Calculated properties

Crystal & Space group & Case & Functional & Remark & Result \\
\hline
Ta4Rh5 & I4/mmm & (100) surface, 16.8 Å film & r²SCAN & - & electronic DOS in a window of about ±0.2 eV centered on the Fermi energy 0.774 states/eV per atom \\
Ta2Nb2MoP5 & P-6m2 & - & HSE & - & electronic DOS in a window of about ±0.4 eV centered on the Fermi energy 0.233 states/eV per atom \\
HgZn4Te5 & Cm & boron-for-zinc substitution (site 2 of 4), 1/12 substitution & SevenNet-0 (machine-learned potential) & - & energy of substitution 2.3 eV \\
TiMnO4 & P2/c & (001) surface, 9.7 Å film & DFT-LDA & not the ground state & max. atomic spin moment m_s 2.809 μB \\
CsScCdCl6 & P312 & neutral vacant chlorine site, supercell size: 27 atoms & HSE & - & total spin magnetic moment of the cell 1 μB \\
Ca3SnSe4 & P4/mmm & - & r²SCAN & - & computed band gap 0.6 eV \\
LaPt2B2C & I4/mmm & (100) surface, 7.7 Å film & MVS & - & electronic DOS in a window of about ±0.2 eV centered on the Fermi energy 0.429 states/eV per atom \\
HgMnF6 & C2/m & - & r²SCAN+D3(BJ) & - & unit-cell edge length a 5.516 angstrom; lattice parameter b 7.655 angstrom; c-axis lattice parameter 4.769 angstrom; mass per unit volume 6.212 g/cm³; mean nearest-neighbour distance 1.867 angstrom; average distance between Mn and its 6 nearest neighbours 1.812 angstrom \\
Ta2WGe3Si3 & C2 & neutral silicon on the germanium site (14-fold site), 27-atom host supercell, chemical potentials taken from the elemental phases & r²SCAN & - & E_form -0.5 eV \\
SnGe4S2Se3 & R3m & - & GGA-PBEsol & - & E_f -0.3 eV/atom \\
AlB3N4 & P-43m & germanium-for-boron substitution, 1/12 substitution & SCAN & - & computed maximum gap around the Fermi energy 3.845 eV; computed electronic gap between occupied and empty levels 0.000 eV \\
(010)-oriented Sr3SeTe2 surface & Immm & 13.0 Å thick film & AM05 & - & VBM depth below vacuum 4.2 eV \\
Sc4Ni4GaSi3 & P2/m & - & r²SCAN+rVV10 & - & electronic DOS in a window of about ±0.4 eV centered on the Fermi energy 0.639 states/eV per atom \\
WPdNi4 & F-43m & neutral nickel on the palladium site, supercell size: 24 atoms & r²SCAN & - & mean outward relaxation of the nearest neighbours around the defect -0.027 angstrom; displacement d_max of the most displaced host atom 0.052 angstrom \\
Y4Au3Zn & P4/mmm & neutral vacant gold site (8-fold site), supercell size: 32 atoms & r²SCAN+SOC & doubtful & electronic DOS in a window of about ±0.4 eV centered on the Fermi energy 0.575 states/eV per atom \\
(11-20)-oriented InAlAsSb surface & P3m1 & 6.5 Å thick film & HSE & - & mean nearest-neighbour distance 2.574 angstrom; extent of the slab's atomic coordinates along the surface normal 5.176 angstrom; shortest interatomic distance 2.413 angstrom \\